With optB88-vdW//rev-vdW-DF2, we obtain for C2H6 adsorbed on the Ir(211) surface (remark: the same calculation in rev-vdW-DF2 missed its lab check) an E_ads (negative if bound) of -0.39 eV and a formation energy relative to CH4(g) and H2(g) of 0.32 eV.
Calculations on W(NtBu)2(NMe2)2 adsorbed on α-cristobalite SiO2(101) with 4.9 Si-CH3 per nm² (0.61 intact molecules per nm²) with ωB97M-V//r2SCAN+rVV10 (remark: not checked against measurements) yield an adsorption energy E_ads (negative = exothermic) of -0.71 eV.
With rev-vdW-DF2//r2SCAN+rVV10, we obtain for hexafluoroacetylacetone (enol) adsorbed on 4H-SiC(0001), with one OH on each top Si atom (1.02 intact molecules per nm²) (remark: not checked against measurements; an idealized termination) an adsorption energy E_ads (negative = exothermic) of -0.53 eV.
Calculations on tBuOH adsorbed on hydroxylated α-Al2O3(0001), with 15.3 bridging OH per nm² (0.73 intact molecules per nm²) with HSE06-D3//r2SCAN+rVV10 (remark: not checked against measurements) yield an adsorption energy E_ads (negative = exothermic) of -0.87 eV.